ordered AlSb0.125As0.875 (space group F-43m, no. 216), arsenic-site chlorine, an ordered alloy, on the 24g site with 4 Al neighbours at a mean 2.47 Å
functional: HSE06
distance from the Cl atom to its nearest neighbour, Al (charge +2): 2.44 Å
displacement of the Cl atom from the lattice site (charge +2): 0.29 Å
distance from the Cl atom to its nearest neighbour, Al (charge 0): 2.36 Å
displacement of the Cl atom from the lattice site (charge 0): 1.00 Å